monoclinic HfO2 (No. 14), Rh_i center, charge 0, spin 1/2, about C1 symmetry, nucleus: Hf with 7 O at 2.13 to 2.26 Å and 1 Rh at 2.46 Å, 2.46 Å from the atom with the most spin / PBEsol on HSE06 geometries (remark: hardly checked against measurements for such a metal; this charge is never the stable one; the isotropic part lacks core polarization) / Hf-177 isotropic HFCC -10.2 MHz / ¹⁷⁷Hf dipolar HFC A_dip (A∥ = A_iso + 2A_dip) -0.66 MHz
α-quartz SiO2 (No. 154), (Al_Si–H_i) defect complex, total magnetic moment 1 μB for q = +1 and 0 μB for q = 0 / HSE06 (remark: from an extrapolated curve; such barriers missed their lab check, and real ones can be far lower) / hole capture barrier E_b (classical, CCD, initial charge state q = 0) 0.15 eV / nonradiative hole capture barrier in the Marcus approximation, charge state 0 before capture 0.18 eV